DFT results

rubidium hydrogen sulfide (RbSH) [P2₁/m, no. 11], (110)-oriented surface by r2SCAN → surface energy 0.12 J m-2
Sr₄Cu₂O₇(311) surface [Cmmm, no. 65] by r2SCAN+rVV10 → surface energy 0.89 J m-2
sulvanite-type copper tantalum telluride(100) surface by r2SCAN → surface energy 0.40 J m-2
Ti₄PN₃(10-12) surface [P6₃/mmc, no. 194] by r2SCAN → surface energy 1.97 J m-2
CaGaP(210) surface [Pnma, no. 62] by r2SCAN → surface energy 0.76 J m-2
TiWRe(010) surface [Cmcm, no. 63] by r2SCAN → surface energy 3.16 J m-2
La₂NiRhO₆(10-3) surface [P2₁/c, no. 14] by r2SCAN → surface energy 1.45 J m-2
spinel MgSc₂Te₄(100) surface by r2SCAN (remark: may be polar) → surface energy 0.50 J m-2
Cd₄TeSe₃(103) surface [I-42m, no. 121] by r2SCAN+rVV10 → surface energy 0.59 J m-2
NaCuTe(112) surface [P4/nmm, no. 129] by r2SCAN+rVV10 → surface energy 0.40 J m-2
Hf₄ZrN₄(310) surface [I4/m, no. 87] by r2SCAN → surface energy 1.69 J m-2
Ca₄Hg₃Bi(314) surface [I4/mmm, no. 139] by r2SCAN → surface energy 0.70 J m-2
Nb₃Ir(310) surface [Pm-3n, no. 223] by r2SCAN → surface energy 2.84 J m-2
HfNb₂Mo(012) surface [Immm, no. 71] by r2SCAN → surface energy 2.49 J m-2
rock-salt indium(III) phosphide(110) surface by r2SCAN → surface energy 0.62 J m-2; vs experiment: InP (F-43m): surface energy = 0.86 J/m² ((110) face, fracture surface energy)
AlB2-type MgB2 [P6/mmm], (0001) surface by r2SCAN → surface energy 2.09 J m-2